HfTe (P4/nmm, #129) was studied in r²SCAN, where its shear modulus equals 29 GPa and its Young's modulus E equals 70 GPa.
Within r²SCAN, Mg2Ir5B2As (P4/mbm) is found to have a shear modulus of 96 GPa and a Young's modulus E of 253 GPa.
Within r²SCAN, BaCa2I6 (P-31m) is found to have a shear modulus of 6 GPa and a Young's modulus E of 17 GPa.
InTiHfN (P$\bar{3}$m1, #164) was studied in r2SCAN+rVV10, where its shear modulus equals 104 GPa and its Young's modulus E equals 254 GPa.
Sn$_6$Mn$_6$Sc (P6/mmm, #191) was studied in r²SCAN, where its shear modulus equals 50 GPa and its Young's modulus E equals 119 GPa.
ScRh4In3 (I4/mmm) was studied in r²SCAN, where its shear modulus equals 62 GPa and its Young's modulus E equals 166 GPa.
Pd$_7$IrSm$_8$Sb$_{16}$ (I$\bar{4}$m2, #119) was studied in r²SCAN, where its shear modulus equals 32 GPa and its Young's modulus E equals 83 GPa.
NiMg$_7$Li$_8$Rb$_8$O$_{16}$ (Cm, #8) was studied in r²SCAN, where its shear modulus equals 26 GPa and its Young's modulus E equals 67 GPa.
Ir$_2$Ra$_3$O$_9$ (R$\bar{3}$c, #167) was studied in r²SCAN, where its shear modulus equals 31 GPa and its Young's modulus E equals 81 GPa.
Within r2SCAN+rVV10, Sn$_4$Cu$_4$Y$_3$ (Immm, #71) is found to have a shear modulus of 54 GPa and a Young's modulus E of 136 GPa.
Within r²SCAN, Sr3GaP3 (Cmce) is found to have a shear modulus of 29 GPa and a Young's modulus E of 73 GPa.
PbCu$_2$Tm$_2$ (P4/mbm, #127) was studied in r²SCAN, where its shear modulus equals 44 GPa and its Young's modulus E equals 111 GPa.
Ni$_4$TbAs$_2$ (P4$_2$/mnm, #136) was studied in r²SCAN, where its shear modulus equals 70 GPa and its Young's modulus E equals 183 GPa.
Within r²SCAN, Cu$_2$GeTeS$_2$ (Cc, #9) is found to have a shear modulus of 31 GPa and a Young's modulus E of 81 GPa.
RuSc$_5$ (C2/m, #12) was studied in r²SCAN, where its shear modulus equals 38 GPa and its Young's modulus E equals 97 GPa.
Within r2SCAN+rVV10, Nb$_5$Ba$_3$O$_{15}$ (P4/mbm, #127) is found to have a shear modulus of 101 GPa and a Young's modulus E of 254 GPa.